formula; symmetry; system; method; ΔE_sub [eV]
Zr3Pd4; R-3; Ni incorporated on the Pd sublattice (Ni_Pd) (site 2 of 3), 1 in 16; HSE06; 1.19
L12 Ni3Ge; Pm-3m; Mo substituting for Ge, 1 in 8; PBEsol; 1.27